Task: estimate the DFT (r2SCAN) result for a (10-12) slab of Zr5Ir3 in P63/mcm, no. 193.
Answer: surface energy γ 1.70 J/m^2

Q: What does r2SCAN+rVV10 give for a (331) slab of InGa7Sb8 in F-43m, no. 216 (remark: may be polar)?
A: The surface energy γ is 0.79 J/m^2.

Q: What does DFT-PBEsol give for a (013) slab of HfPtGe in Pnma, no. 62?
A: The surface energy γ is 1.94 J/m^2.

Task: estimate the DFT (r2SCAN) result for a (11-20) slab of Cu8Al7BO16 in R-3m, no. 166 (remark: perhaps lowered by a distortion).
Answer: surface energy γ 1.03 J/m^2